First-principles data

Crystal  Space group  System  Theory  Remark  Result
Lu$_{2}$MnS$_{4}$  Fd-3m  +0.5% uniaxial strain along [110]  PET-OMat-S+D3(BJ) (machine-learned potential)  -  ΔE vs. the undeformed cell 0.123 meV per atom; applied uniaxial stress (σ > 0 for tension) 0.343 GPa
Mg3CdZn2O6  Cm  +2% biaxial strain in the (001) plane  SevenNet-0 (machine-learned potential)  -  ΔE vs. the undeformed cell 4.663 meV per atom; average in-plane stress (tensile positive) 2.853 GPa
CsCl-type MnV  -  -1% biaxial strain in the (001) plane  PET-OMat-S (machine-learned potential)  -  ΔE vs. the undeformed cell 3.790 meV per atom; average in-plane stress (tensile positive) -5.173 GPa
In$_{2}$STe  Fmmm  -1.6% uniaxial strain along [001]  r2SCAN meta-GGA  -  ΔE vs. the undeformed cell 0.833 meV per atom; applied uniaxial stress (σ > 0 for tension) -0.544 GPa
CoNiSi$_{4}$  R-3m  +1.5% uniaxial strain along [0001]  GFN1-xTB (tight binding)  -  ΔE vs. the undeformed cell 1.297 meV per atom; applied uniaxial stress (σ > 0 for tension) 1.789 GPa
HfTa2NbO8  No. 44  (100)-plane biaxial strain: -0.8%  MACE-MPA-0 (machine-learned potential)  -  ΔE vs. the undeformed cell 2.482 meV per atom; average in-plane stress (tensile positive) -4.086 GPa
CHfN$_{6}$Zr$_{6}$  Cm  -1.5% biaxial strain in the (100) plane  DFT-LDA  doubtful  ΔE vs. the undeformed cell 10.47 meV per atom
AlAsGaSb  P3m1  +5.4% shear strain between [1-100] and [0001]  optB88-vdW  -  ΔE vs. the undeformed cell 6.356 meV per atom; τ$_{shear}$ 1.375 GPa
GeSi$_{3}$W$_{2}$  Amm2  +3% biaxial strain in the (100) plane, other dimensions held  PET-OMAD-S (machine-learned potential)  -  ΔE vs. the undeformed cell 38.82 meV per atom; average in-plane stress (tensile positive) 13.92 GPa
SSeSn$_{2}$  -  nanosheet, +3.2% uniaxial strain in its plane, at right angles to a shortest lattice vector, other dimensions held  DFT (PBE)  -  ΔE vs. the undeformed cell 1.528 meV per atom; uniaxial membrane stress (negative in compression) 0.821 N/m
Ca3Cu2O4Cl2  I4/mmm  +2.4% uniaxial strain along [001], other dimensions held  PET-OMat-S (machine-learned potential)  -  ΔE vs. the undeformed cell 0.874 meV per atom; applied uniaxial stress (σ > 0 for tension) 0.742 GPa
InPd$_{2}$Sr$_{2}$  C2/c  +3% biaxial strain in the (100) plane  SevenNet-0 (machine-learned potential)  -  ΔE vs. the undeformed cell 6.982 meV per atom; average in-plane stress (tensile positive) 1.469 GPa
HfCoNiSi2  I-4m2  -1.6% biaxial strain in the (001) plane  PET-MAD-S 1.6 (machine-learned potential)  -  ΔE vs. the undeformed cell 5.795 meV per atom; average in-plane stress (tensile positive) -4.509 GPa
Al$_{7}$BaCaGa  P2  +2% biaxial strain in the (010) plane, other dimensions held  SevenNet-l3i5 (machine-learned potential)  -  ΔE vs. the undeformed cell 6.500 meV per atom; average in-plane stress (tensile positive) 2.208 GPa
ScInGa2O6  R3  +2% uniaxial strain along [1-100], other dimensions held  DFT (PBEsol)  -  ΔE vs. the undeformed cell 3.902 meV per atom; applied uniaxial stress (σ > 0 for tension) 6.132 GPa
Cu$_{2}$S$_{3}$Sc$_{2}$Se  C2  -2% uniaxial strain along [100]  DFT (PBEsol)  -  ΔE vs. the undeformed cell 0.737 meV per atom
MgO$_{2}$Zn  Pm  +2% biaxial strain in the (010) plane, other dimensions held  PET-OMat-S (machine-learned potential)  -  ΔE vs. the undeformed cell 7.856 meV per atom; average in-plane stress (tensile positive) 4.976 GPa
CoFeNiPt  Pmmm  +1.5% uniaxial strain along [010], other dimensions held  EAM (force field)  -  ΔE vs. the undeformed cell 1.769 meV per atom; applied uniaxial stress (σ > 0 for tension) 3.182 GPa
GeSnTe$_{2}$  R-3m  +1.6% biaxial strain in the (0001) plane  DFT (PBEsol)  -  ΔE vs. the undeformed cell 3.500 meV per atom; average in-plane stress (tensile positive) 1.278 GPa
alpha-quartz SiO2  P3221  +1.2% biaxial strain in the (0001) plane  PET-OMAD-S+D3(BJ) (machine-learned potential)  -  ΔE vs. the undeformed cell 0.893 meV per atom; average in-plane stress (tensile positive) 0.969 GPa
AlGa$_{5}$N$_{6}$  P3m1  -2.4% biaxial strain in the (10-10) plane  SevenNet-0 (machine-learned potential)  -  ΔE vs. the undeformed cell 14.22 meV per atom; average in-plane stress (tensile positive) -8.393 GPa
O$_{6}$Si$_{2}$Zr  C222  -3% uniaxial strain along [010]  rigid-ion Morse (force field)  -  ΔE vs. the undeformed cell 2.723 meV per atom; applied uniaxial stress (σ > 0 for tension) -1.543 GPa
GeO$_{6}$Si$_{2}$  C222  +2.4% biaxial strain in the (001) plane, other dimensions held  CHGNet 0.3.0 (machine-learned potential)  -  ΔE vs. the undeformed cell 11.28 meV per atom; average in-plane stress (tensile positive) 4.920 GPa
InGaS3  C2/m  +0.5% biaxial strain in the (001) plane  PET-OMAD-S (machine-learned potential)  -  ΔE vs. the undeformed cell 0.434 meV per atom; average in-plane stress (tensile positive) 0.632 GPa
Sr2SnTiO6  I4/m  -0.5% biaxial strain in the (100) plane  DFT-LDA  -  ΔE vs. the undeformed cell 0.695 meV per atom; average in-plane stress (tensile positive) -1.844 GPa
CoFeMn$_{2}$  P4/mmm  +2% uniaxial strain along [001]  MEAM (force field)  -  ΔE vs. the undeformed cell 1.331 meV per atom; applied uniaxial stress (σ > 0 for tension) 1.738 GPa
PbBi2Se4  -  sheet, +1% uniaxial strain in its plane, at right angles to a shortest lattice vector  SCAN  -  ΔE vs. the undeformed cell 0.562 meV per atom; uniaxial membrane stress (negative in compression) 0.885 N/m
Co$_{2}$NiRuSi$_{8}$  Pmmm  +0.75% biaxial strain in the (001) plane  PET-OMat-S (machine-learned potential)  -  ΔE vs. the undeformed cell 0.885 meV per atom; average in-plane stress (tensile positive) 1.371 GPa
Ba$_{2}$HfO$_{6}$Pb  P4/mmm  +2.4% uniaxial strain along [001]  PET-OMAD-S+D3(BJ) (machine-learned potential)  -  ΔE vs. the undeformed cell 6.013 meV per atom; applied uniaxial stress (σ > 0 for tension) 5.256 GPa
Al$_{2}$Ga$_{2}$PSb$_{3}$  P3m1  +1.5% biaxial strain in the (0001) plane  DFT (PBEsol)  -  ΔE vs. the undeformed cell 4.429 meV per atom; average in-plane stress (tensile positive) 1.827 GPa
phenacite-type germanium nitride  -  +1.6% uniaxial strain along [0001]  PET-OMat-S+D3(BJ) (machine-learned potential)  -  ΔE vs. the undeformed cell 3.586 meV per atom; applied uniaxial stress (σ > 0 for tension) 5.669 GPa
IrRu$_{3}$  Pmm2  +4.5% biaxial strain in the (001) plane, other dimensions held  PET-OMat-S (machine-learned potential)  -  ΔE vs. the undeformed cell 117.3 meV per atom; average in-plane stress (tensile positive) 26.40 GPa